Computed values

| Crystal | Symmetry | System | Method | Remark | E_surf [J/m^2] | lab value |
|---|---|---|---|---|---|---|
| NaLaTiO4 (1 0 0) surface | P4/nmm | 3.7 Å film | AM05 | doubtful: it includes the strain energy of another functional's geometry | 0.74 | - |
| Hf3Cu (1 1 0) surface | P4/mmm | 6.6 Å film | HSE06 | doubtful: it includes the strain energy of another functional's geometry | 1.90 | - |
| α-cristobalite SiO2 (0 0 1) surface | - | 8.8 Å film | r²SCAN+rVV10 | doubtful: it includes the strain energy of another functional's geometry | 2.23 | SiO2 (phase not stated): mean surface energy 0.287 J/m² (surface free energy in vacuo) |
| ordered InP0.5As0.5 (1 0 0) surface | Pmn21 | 8.5 Å film | LDA | doubtful: it includes the strain energy of another functional's geometry | 0.71 | - |
| ScPtCu (1 0 0) surface | I4mm | 8.4 Å film | WC | - | 2.10 | - |
| Hf2ZrNbN4 (11-20) surface | R-3m | 4.7 Å film | LDA | doubtful: it includes the strain energy of another functional's geometry | 3.24 | - |
| Tl2HfSe3 | P21/m | (010) surface, 5.9 Å film | HSE06 | - | 0.32 | - |
| Sc3Ru3BP2 (10-10) surface | P-62m | 11.3 Å film | r²SCAN+SOC | doubtful: it includes the strain energy of another functional's geometry | 2.18 | - |
| Ag2SnSe2Te (0 1 0) surface | Cmc21 | 3.8 Å film | PBEsol | - | 0.25 | - |
| V4AuC2S (11-20) surface | P-6m2 | 4.5 Å film | HSE06 | doubtful: it includes the strain energy of another functional's geometry | 2.12 | - |
| TiMo2 | P-3m1 | (10-11) surface, 8.9 Å film | r²SCAN+rVV10+SOC | doubtful: it includes the strain energy of another functional's geometry | 3.08 | - |
| LiInS2 (1 0 0) surface | Pna21 | 6.9 Å film | PET-OMat-S (machine-learned potential) | - | 0.45 | - |
| Co2PtNiCu4 | P3m1 | (11-20) surface, 6.4 Å film | HSE06 | doubtful: it includes the strain energy of another functional's geometry | 1.58 | - |
| Zr2CoGa (0 1 0) surface | P21/m | 7.5 Å film | PBEsol | - | 1.95 | - |
| LaFeSi2 (1 0 0) surface | Cmcm | 10.3 Å film | PBEsol | - | 1.74 | - |
| BaMo2F8 (0 1 0) surface | Immm | 4.2 Å film | r2SCAN | not the ground state | 0.14 | - |
| BaTiO3 | C2/c | (010) surface, 10.8 Å film | PBEsol | - | 0.56 | - |
| SrN6 | Fddd | (010) surface, 5.7 Å film | r2SCAN | - | 0.36 | - |
| MgHfAs2 (11-20) surface | R-3m | 9.5 Å film | HSE06 | doubtful: it includes the strain energy of another functional's geometry | 1.22 | - |
| Ag4Cu (1 1 0) surface | I4/m | 13.4 Å film | vdW-DF-C09 | doubtful: it includes the strain energy of another functional's geometry | 1.56 | - |
| ordered Mg0.25Hg0.75Te (11-20) surface | R3m | 11.5 Å film | HSE06 | doubtful: it includes the strain energy of another functional's geometry | 0.19 | - |
| Ti2Pt3Zn2 (0001) surface | R-3m | 19.9 Å film | optPBE-vdW | - | 0.87 | - |
| Rb2VF2Br4 | I4/mmm | (101) surface, 11.6 Å film | MACE-MPA-0 (machine-learned potential) | - | 0.00 | - |
| SrAu2SnS4 (0 1 0) surface | I222 | 15.2 Å film | PBEsol | - | 0.33 | - |
| WTi2O6 | P-31m | (10-10) surface, 12.9 Å film | PET-OMat-S (machine-learned potential) | - | 1.39 | - |
| La4PdAg3 (1 1 0) surface | P4/mmm | 5.3 Å film | PET-OMat-S (machine-learned potential) | - | 0.57 | - |
| MgHfIr2 | Fm-3m | (110) surface, 11.2 Å film | PET-OMat-S (machine-learned potential) | - | 1.91 | - |
| La6Ag5Al (1 0 0) surface | Cmmm | 7.9 Å film | optPBE-vdW | doubtful: it includes the strain energy of another functional's geometry | 0.87 | - |
| CoCrO4 (1 1 0) surface | Cmcm | 8.9 Å film | r2SCAN | - | 1.62 | - |
| Au3Cu2 (1 1 0) surface | I4/mmm | 8.0 Å film | BEEF-vdW | doubtful: it includes the strain energy of another functional's geometry | 0.98 | Cu0.4Au0.6 (alloy): mean surface energy 0.91 J/m² (1123 K) |
| Sc2InN3 (1 0 0) surface | P4/nmm | 4.8 Å film | PBEsol | - | 2.68 | - |
| LuScO2 (11-20) surface | R-3m | 8.6 Å film | MS-B86bl | doubtful: it includes the strain energy of another functional's geometry | 1.07 | - |